Simulation summary

monoclinic zirconia, H at an interstitial site next to H at an interstitial site, charge +1, spin 1/2, about C1 symmetry, nucleus: Zr with 7 O at 2.04 to 2.32 Å, 4.0 Å from the atom with the most spin by DD-PBE0 on HSE06 geometries (remark: not checked against measurements; this charge is never the stable one) -> quadrupolar coupling constant of ⁹¹Zr -28.2 MHz
monoclinic HZO (Pc), O self-interstitial next to the O self-interstitial, polar orthorhombic phase, Hf and Zr in alternate (001) planes, charge -1, spin 1/2, about C1 symmetry, nucleus: Zr with 9 O at 2.04 to 2.82 Å, 2.1 Å from the atom with the most spin by HSE06 hybrid DFT (remark: this charge is never the stable one) -> quadrupolar coupling constant of ⁹¹Zr 29.9 MHz, electric field gradient asymmetry parameter 0.80, local spin population from Voronoi analysis -0.015 electrons, local s-channel spin population (PAW-sphere projection) -0.003 electrons, integrated p spin density inside the atomic PAW sphere -0.001 electrons, atomic d spin population ρ_d (PAW sphere) -0.012 electrons